Calculated properties

- tetragonal Ga2ZnY [P4/mmm], neutral Ga on the Zn site, 32-atom host supercell: r²SCAN density of states within about 0.4 eV of the Fermi level 0.310 states/eV per atom
- CaCo4Sn6 [I-42m], (001) surface, 4.6 Å film: HSE (remark: doubtful) density of states within about 0.2 eV of the Fermi level 0.443 states/eV per atom
- rhombohedral Al (aluminum) [R-3m], (10-11) facet, film 12.2 angstroms in thickness: DFT-LDA work function 4.2 eV [experimental value: Al (Fm-3m): work function 4.24 eV (298 K, contact potential difference)]
- Mg2Pb4S3Se3 [P1], Cl substituting for S (site 2 of 3), 1 in 6: HSE (remark: doubtful: it includes the strain energy of another functional's geometry) substitution energy 0.2 eV
- hexagonal SnGe2C [P-6m2], neutral Ge vacancy (next to 1 C), 32-atom host supercell: HISS (remark: doubtful: the moment doesn't fit the electron count, so bands are partly filled on this k-mesh) calculated gap between filled and empty levels 0.000 eV, net spin moment of the cell 1.5 μB, largest spin moment on one atom 0.629 μB
- rhombohedral Zn2Hg2MgTe5 [R3m], (11-20) facet, film 6.7 angstroms in thickness: AM05 ionization potential 5.2 eV
- V2Ga3 [P-1]: GGA-PBEsol volume 14 Å³ per atom
- triclinic Lu5SbTeO12 [P1]: HSE06+D3 density 8.811 g/cm³, mean distance to the nearest neighbour 2.057 Å, lattice constant a 6.285 Å, lattice constant b 6.342 Å, lattice constant c 6.488 Å, mean distance from Sb to its 3 nearest neighbours 2.085 Å
- orthorhombic GeF2 (germanium difluoride) [P2_12_12_1], Sn at the Ge position, 25% Sn doping: MVS calculated widest gap near the Fermi level 4.159 eV, calculated gap between filled and empty levels 4.159 eV
- MoRuAl [I4mm]: GGA-PBEsol calculated band gap 0.0 eV
- tetragonal CuHf2As4 [P-4m2], neutral As on the Cu site, 28-atom host supercell: HSE density of states within about 0.4 eV of the Fermi level 0.280 states/eV per atom
- hexagonal Ru3Cr [P-6m2], (11-20) facet, film 4.0 angstroms in thickness: SevenNet-l3i5 (machine-learned potential) surface energy 2.4 J/m²